r2SCAN gives CrRhAs2 in Pmn21 a nearest-neighbour Cr–As distance of 2.45 angstrom and a nearest-neighbour Rh–As distance of 2.47 angstrom.
r2SCAN+rVV10 gives C3H2AgN3O3 in P21/c a nearest-neighbour N–H distance of 1.01 angstrom, a nearest-neighbour C–N distance of 1.16 angstrom, a nearest-neighbour O–N distance of 1.25 angstrom, a nearest-neighbour C–O distance of 1.27 angstrom and a nearest-neighbour Ag–N distance of 2.28 angstrom.
r2SCAN predicts that K2InCl5·H2O in Pnma has a nearest-neighbour O–H distance of 0.98 angstrom, a nearest-neighbour H–Cl distance of 2.10 angstrom, a nearest-neighbour In–O distance of 2.19 angstrom, a nearest-neighbour In–Cl distance of 2.49 angstrom and a nearest-neighbour K–Cl distance of 3.29 angstrom.
r2SCAN predicts that SrAg3Al3 in P21/m has a nearest-neighbour Ag–Al distance of 2.54 angstrom and a nearest-neighbour Sr–Al distance of 3.24 angstrom.
r2SCAN gives CaLaCuS3 in Pnma a nearest-neighbour Cu–S distance of 2.30 angstrom, a nearest-neighbour La–S distance of 2.87 angstrom and a nearest-neighbour Ca–S distance of 2.88 angstrom.
r2SCAN+U predicts that CuSeO3 in P-1 has a nearest-neighbour Se–O distance of 1.67 angstrom and a nearest-neighbour Cu–O distance of 1.92 angstrom.
r2SCAN+rVV10 gives Na2BCl5 in Cm a nearest-neighbour B–Cl distance of 1.74 angstrom and a nearest-neighbour Na–Cl distance of 2.71 angstrom.
r2SCAN predicts that CoNi9Rh2 in P4/mmm has a nearest-neighbour Co–Ni distance of 2.45 angstrom, a minimum Ni–Ni interatomic distance of 2.45 angstrom and a nearest-neighbour Ni–Rh distance of 2.53 angstrom.
r2SCAN predicts that Gd4PdGa12 in Im-3m has a nearest-neighbour Pd–Ga distance of 2.57 angstrom, a minimum Ga–Ga interatomic distance of 2.77 angstrom and a nearest-neighbour Gd–Ga distance of 3.05 angstrom.
r2SCAN gives Zr2MnIr4Si3 in P-4m2 a nearest-neighbour Ir–Si distance of 2.28 angstrom, a nearest-neighbour Mn–Ir distance of 2.41 angstrom and a nearest-neighbour Zr–Ir distance of 3.05 angstrom.
r2SCAN predicts that Ba3Ni(CN)3 in P63/m has a nearest-neighbour C–N distance of 1.22 angstrom, a nearest-neighbour Ni–C distance of 1.78 angstrom and a nearest-neighbour Ba–N distance of 2.74 angstrom.
r2SCAN+rVV10 gives TlIn2NpCl6 in C2/m a nearest-neighbour Np–Cl distance of 2.72 angstrom, a nearest-neighbour In–Cl distance of 3.09 angstrom and a nearest-neighbour Tl–Cl distance of 3.11 angstrom.
r2SCAN predicts that Y6AsP3Se2 in C2/m has a nearest-neighbour Y–P distance of 2.78 angstrom, a nearest-neighbour Y–As distance of 2.88 angstrom and a nearest-neighbour Y–Se distance of 2.93 angstrom.
r2SCAN predicts that ScGaGe in Cmmm has a minimum Ga–Ga interatomic distance of 2.81 angstrom, a minimum Ge–Ge interatomic distance of 2.81 angstrom and a nearest-neighbour Sc–Ge distance of 2.83 angstrom.
r2SCAN+rVV10 gives La8Sb3PTe4 in R-3m a nearest-neighbour La–P distance of 3.05 angstrom, a nearest-neighbour La–Sb distance of 3.19 angstrom and a nearest-neighbour La–Te distance of 3.26 angstrom.
r2SCAN+rVV10 gives CsRbSnTeSe2 in C2/m a nearest-neighbour Sn–Se distance of 2.47 angstrom, a nearest-neighbour Sn–Te distance of 2.68 angstrom, a nearest-neighbour Rb–Se distance of 3.47 angstrom and a nearest-neighbour Cs–Se distance of 3.66 angstrom.
r2SCAN predicts that CsHgAsO4 in P-1 has a nearest-neighbour As–O distance of 1.67 angstrom, a nearest-neighbour Hg–O distance of 2.09 angstrom and a nearest-neighbour Cs–O distance of 3.10 angstrom.
r2SCAN gives Zr3Zn2Ga in Cmmm a nearest-neighbour Zr–Zn distance of 2.88 angstrom and a nearest-neighbour Zr–Ga distance of 2.91 angstrom.
r2SCAN gives MnPt2Cu in P4/mmm a nearest-neighbour Pt–Cu distance of 2.64 angstrom and a nearest-neighbour Mn–Pt distance of 2.70 angstrom.
r2SCAN+U gives CsMg4Mn6O15 in Im-3m a nearest-neighbour Mn–O distance of 1.92 angstrom, a nearest-neighbour Mg–O distance of 2.09 angstrom and a nearest-neighbour Cs–O distance of 3.18 angstrom.
r2SCAN+U predicts that TlMn(BO3)2 in P-1 has a nearest-neighbour B–O distance of 1.37 angstrom, a nearest-neighbour Mn–O distance of 1.94 angstrom and a nearest-neighbour Tl–O distance of 2.16 angstrom.
r2SCAN+rVV10 gives BaSnOTe in Pnma a nearest-neighbour Sn–O distance of 2.00 angstrom, a nearest-neighbour Ba–O distance of 2.62 angstrom and a nearest-neighbour Sn–Te distance of 3.12 angstrom.
r2SCAN predicts that Ca3Cr3N5 in P-1 has a nearest-neighbour Cr–N distance of 1.79 angstrom and a nearest-neighbour Ca–N distance of 2.36 angstrom.
r2SCAN+rVV10 predicts that Y8AsTe4S3 in R-3m has a nearest-neighbour Y–S distance of 2.76 angstrom, a nearest-neighbour Y–As distance of 2.80 angstrom and a nearest-neighbour Y–Te distance of 3.10 angstrom.